Calculated properties

Q: What does HISS give for substitutional carbon on the oxygen site in monoclinic Ga2O3 (O site in a shell of 3 Ga, mean radius 1.87 Å, charge states +1 and 0 with net moments of 1 μB and 0 μB respectively) (remark: one charge is never the lowest (negative U); the host also self-traps holes; from an extrapolated curve; such barriers missed their lab check, and real ones can be far lower)?
A: The classical capture barrier from the configuration-coordinate curves (hole capture at charge 0) is 0.32 eV.

Q: What does PBE0-D3(BJ)//ωB97X-D3(BJ) give for gaseous Al(C5Me5) (name: (pentamethylcyclopentadienyl)aluminium) (remark: not checked against measurements)?
A: The vertical ionization energy is 7.23 eV and the adiabatic ionization energy is 6.89 eV.

Task: estimate the DFT-r2SCAN result for Cu impurity at the bcc-Mo Σ19(116)[1-10] STGB (0.61 nm² per solute atom) (remark: only its sign was checked against measurements).
Answer: Rice-Wang change in the work of separation per solute atom (negative if embrittling) (solute left where the cleavage finds it) -0.34 eV and change in the work of separation per area (solute left where the cleavage finds it) -0.09 J/m²

Task: estimate the PBEsol ΔSCF on r2SCAN geometries result for a Zr atom (bonded to 5 O at 2.03 to 2.39 Å and 1 Ti at 3.63 Å; 2.7 Å into the orthorhombic Hf0.5Zr0.5O2 from the electrode's outer plane that the polarization points towards) in a stack of orthorhombic Hf0.5Zr0.5O2 between TiN(111) electrodes (remark: atoms' shifts narrowly missed their lab check; one small model of the interface; the stack's own moments are left out; a final state screened by an electron from the metal, up to 1 eV under the poorly screened one; the oxide's binding energies are probably too high).
Answer: difference of the Zr 3d binding energy from that of gaseous ZrF4 (the solid's counted from the Fermi level, and the gas's from the vacuum level) -10.22 eV

Task: estimate the DFT-r2SCAN result for a Ga atom (neighbours O at 1.88, 1.95, 1.96 and 2.17 Å; H at 1.58 Å; nearest metal Ga at 3.06 Å; 1.58 Å from the defect) at an O vacancy holding one H (charge +1; as H on metal; the missing O was bonded to 1 In and 2 Ga; nearest metals Ga at 1.9 Å, In at 2.5 Å, Ga at 2.9 Å, Ga at 2.9 Å and Ga at 3.3 Å) in amorphous 1:4:1 indium-gallium-zinc oxide (remark: not checked against measurements; a learned potential made the glass; without the cell's charged background, about 0.2 eV higher per unit of positive charge; with the core hole its sign may differ).
Answer: initial-state Ga 1s binding-energy shift (relative to its element's mean in the defect-free film) -0.19 eV and initial-state Ga 1s binding-energy shift (relative to the same atom without the defect) -0.15 eV

Task: estimate the PBEsol ΔSCF on r2SCAN+rVV10 geometries result for a Hf atom (in C12H34HfN4; bonded to 4 N, and to O of the surface) of reacted Hf(NEtMe)4 (turned into C12H34HfN4 (with H2 from the slab, on O)) on α-cristobalite SiO2(101) slab with single (Q3) silanols at a coverage of 4.9 nm⁻² (coverage = 0.61/nm2) (remark: not checked against measurements; other products may be lower; less sure for a transition metal in a compound).
Answer: core-level Hf 4f7/2 binding-energy shift (relative to Hf bonded to 4 N in gaseous Hf(NEtMe)4) 1.69 eV

Q: What does PBEsol ΔSCF on r2SCAN+rVV10 geometries give for a C atom (bonded to 3 H and N; one of 8 alike) of intact adsorbed Ti(NMe2)4 on bare Ir(111) slab (coverage = 0.98/nm2) (remark: its lab check passed, but had no case like this)?
A: The core-level C 1s binding energy (from the Fermi level, calibrated to one measured line) is 285.15 eV.

Q: What does ωB97M-V//r2SCAN+rVV10 give for the reaction Si-H* + SiMe3(NEt2) → Si-SiMe3* + HNEt2 (ligand exchange on a hydrogen-ended surface) on Si(100) (2×1) surface with two H per dimer, one on each dimer atom (1.18 nm² slab cell) (remark: not checked against measurements)?
A: The activation barrier (from the adsorbed state) is 1.35 eV, the transition-state energy (relative to the separated reactants) is 0.66 eV, the reverse barrier (from the adsorbed products) is 0.98 eV and the overall barrier (largest rise from any state to a later one, desorption included) is 1.35 eV.

Q: What does transition-state theory on rev-vdW-DF2//r2SCAN+rVV10 give for the reaction O-H* + MoCl5 → O-MoCl4* + HCl on OH-terminated amorphous HfO2 (6.7 OH nm⁻²) (at a gas pressure of 10 Pa, in a 1.19 nm² simulation cell) (remark: this method missed its lab check on sticking probabilities; one patch of a glass that a learned potential made; other bonds change too; the saddle may be that of another motion; with estimated vibrations)?
A: The log10 of the reverse rate constant in s⁻¹ (250 °C) is 10.5.

Task: estimate the harmonic transition-state theory on rev-vdW-DF2 result for the reaction CuI* + B* → Cu* + BI* on Cu(111) (remark: this method missed its lab check on barriers; the saddle is only one stage's, and another may be higher; DFT didn't follow the whole path).
Answer: log10 of the backward rate constant in s⁻¹ (300 °C, per site at unit coverages) 10.7

Q: What does optB88-vdW//rev-vdW-DF2 give for SiF2 adsorbed on the TiSi2 (131) facet terminated by silicon and titanium (C54 structure, a axis shortest, c axis longest) (remark: the same calculation in rev-vdW-DF2 missed its lab check on binding energies)?
A: The harmonic free energy of adsorption at 10 Pa (200 °C) is -1.12 eV, the harmonic free energy of adsorption at 10 Pa (300 °C) is -0.86 eV and the harmonic free energy of adsorption at 10 Pa (400 °C) is -0.60 eV.

Q: What does DFT-r2SCAN give for the Σ13(510)[001] STGB in bcc Nb (remark: not checked against measurements)?
A: The work of separation to the crystal's plain, relaxed faces is 3.82 J/m² and the work of cleaving the perfect crystal on the boundary's planes is 4.93 J/m².

Task: estimate the PBE0-D3(BJ) on r2SCAN+rVV10 geometries result for the reaction In-O + H2O → In-OH + H-O of one molecule with one In-O bond in InGaZnO4 with an amorphous structure (at one 2.09 Å bond picked as typical, with the attacked In bonded to 5 O, and the leaving O to 1 Ga, 1 Zn and 1 In at angles of 102° and 137° to the bond) (remark: a learned potential made the glass).
Answer: computed gap of the cell at Γ (before the molecule comes) 3.42 eV and computed gap of the cell at Γ (with the molecule beside it, before it reacts) 3.44 eV

Task: estimate the HSE06 on r2SCAN geometries result for an added Ni atom in a-SiN:H (H content 20 at.%) (mean over the most stable site of each cell) (remark: not checked against measurements; the glass is a bond-switching model; the guest binds to a flaw of the glass in some cells; charge or spin leaves the guest in some cells; inside a band).
Answer: transition level above valence band (+3/+2) -0.35 eV

Q: What does rev-vdW-DF2 give for the bond scission of adsorbed CHC that gives C2* and H* on ruthenium (10-11) (remark: this method missed its lab check)?
A: The activation barrier from the adsorbed reactant is 1.44 eV.

Q: What does harmonic transition-state theory on r2SCAN+rVV10//rev-vdW-DF2 give for the formation of surface-bound ethylcyclopentadienyl and SiCl2 from adsorbed cyclo[C(CH2CH3)(SiCl2)CHCHCHCH] on the Si termination of NiSi2(111) (remark: the same calculation in rev-vdW-DF2 missed its lab check on barriers)?
A: The log10 of the forward rate constant in s⁻¹ (200 °C) is -3.2, the log10 of the forward rate constant in s⁻¹ (300 °C) is -0.3, the log10 of the forward rate constant in s⁻¹ (400 °C) is 1.8 and the log10 of the backward rate constant in s⁻¹ (300 °C, per site at unit coverages) is -0.3.